Computed values

formula & symmetry & case & method & remark & energy of substitution [eV] \\
\hline
lead diselenide & I4/mcm & germanium substituting for selenium, 1 out of 16 & HSE06 hybrid DFT & doubtful: it includes the strain energy of another functional's geometry & 1.8 \\
SnGe13 & P1 & arsenic substituting for germanium (site 12 of 13), 1 out of 26 & DFT (PBEsol) & - & 0.5 \\
ZrCuGe & Pnma & hafnium substituting for zirconium, 1 out of 8 & r²SCAN+SOC & doubtful: it includes the strain energy of another functional's geometry & 0.3 \\
zinc molybdate & P2/c & tungsten substituting for zinc, 1 out of 4 & DFT (PBEsol) & - & 0.0 \\
AgAl7 & Fm-3m & palladium substituting for silver, 1 out of 4 & PET-OMat-S (machine-learned potential) & - & -1.6 \\
Zr3GeO8 & I-42m & Pd substituting for Ge, 1 in 4 & r²SCAN+rVV10 & - & 6.4 \\
La3CoBi & R-3m & aluminum substituting for cobalt, 1 out of 7 & r²SCAN+rVV10 & - & 2.1 \\
LaYPd2 & P4/mmm & silver substituting for palladium, 1 out of 16 & HSE06 hybrid DFT & doubtful: it includes the strain energy of another functional's geometry & 1.3 \\
L12 FePd3 & Pm-3m & Na substituting for Pd, 1 in 24 & PET-OMat-S (machine-learned potential) & - & 1.0 \\
ordered Mg0.125Cd0.875Se0.75Te0.25 & C2 & arsenic substituting for selenium (site 2 of 3), 1 out of 18 & MACE-MPA-0 (machine-learned potential) & - & 1.3 \\
MgPt2 & I4_1/amd & lead substituting for magnesium, 1 out of 8 & r²SCAN+rVV10 & doubtful & 1.8 \\
Zn2Si3O8 & C2/m & gallium substituting for zinc, 1 out of 6 & PET-OMat-S (machine-learned potential) & - & 0.7 \\
HfGe & Fm-3m & As substituting for Ge, 1 in 16 & rev-vdW-DF2 & doubtful: it includes the strain energy of another functional's geometry & -0.9 \\
Nb5CrCN5 & Pm & tantalum substituting for niobium (site 2 of 5), 1 out of 10 & DFT (PBEsol) & not the ground state & 0.1 \\
Ni13Au3 & Amm2 & lithium substituting for gold (next to 2 Au and 10 Ni), 1 out of 6 & DFT-LDA & doubtful: it includes the strain energy of another functional's geometry & -0.9 \\
Ag7Al3 & Pm & cadmium substituting for silver (site 3 of 7), 1 out of 28 & r2SCAN meta-GGA & - & -0.1 \\
Ta3Sn & Pm-3n & Ni substituting for Sn, 1 in 8 & r2SCAN meta-GGA & - & 1.0 \\
Ti2RuAu & P4/mmm & hafnium substituting for titanium, 1 out of 16 & DFT (PBEsol) & - & -0.1 \\
HfCo6Ge4Si2 & P312 & Pb substituting for Ge (site 1 of 3), 1 in 12 & DFT (PBEsol) & - & 3.0 \\
Mo2Ga2C & P6_3/mmc & iron substituting for molybdenum, 1 out of 16 & DFT (PBEsol) & - & 0.6 \\
PtAgCu2 & P4/mmm & nickel substituting for silver, 1 out of 8 & HSE06 hybrid DFT & - & 0.7 \\
cubic perovskite BaNbO3 & - & lanthanum substituting for niobium, 1 out of 7 & optB88-vdW & doubtful: it includes the strain energy of another functional's geometry & -0.4 \\
Sr2VNbO6 & C2/m & La substituting for Sr, 1 in 6 & HSE06 hybrid DFT & doubtful: it includes the strain energy of another functional's geometry & -0.8 \\
CdI2-type zirconium ditelluride & - & scandium substituting for zirconium, 1 out of 9 & PET-MAD-S 1.6 (machine-learned potential) & doubtful: it includes the strain energy of another functional's geometry & -0.2 \\
ordered Cd0.25Hg0.5Zn0.25S & P3m1 & antimony substituting for cadmium, 1 out of 4 & PET-MAD-S 1.6+D3(BJ) (machine-learned potential) & - & 2.4 \\
YbMnSb2 & P4/nmm & iron substituting for manganese, 1 out of 8 & SevenNet-l3i5 (machine-learned potential) & - & 0.2 \\
Cs2Ni3S4 & P63/mmc & As substituting for S (site 1 of 2), 1 in 16 & SevenNet-0+D3(BJ) (machine-learned potential) & - & 1.0 \\
AgCu4Al3 & Pmma & cadmium substituting for silver, 1 out of 4 & BEEF-vdW & doubtful: it includes the strain energy of another functional's geometry & 0.4 \\
cubic Laves phase TiCo2 & - & lanthanum substituting for titanium, 1 out of 8 & PET-OMat-S (machine-learned potential) & - & 1.6 \\
okayamalite (Ca2B2SiO7) & - & chlorine substituting for oxygen (next to 2 B), 1 out of 28 & HSE06 hybrid DFT & doubtful: it includes the strain energy of another functional's geometry & 9.3 \\
ZrNb3Al2C2 & P3m1 & B substituting for C (next to 3 Nb and 3 Zr), 1 in 8 & HSE06 hybrid DFT & doubtful & 0.8 \\
SrLa3Ti4O12 & Pmm2 & N substituting for O (site 2 of 6), 1 in 24 & DFT (PBEsol) & - & 2.4 \\